Computed values

Q: What does G0W0 from HSE06 with spin-orbit coupling give for CdIn2GeAs4 (I-4, no. 82) (start: HSE06)?
A: The energy margin of the class assignment at the G0W0 level is 0.25 eV and the signed inversion gap at the G0W0 level (negative when bands are inverted) is 0.25 eV.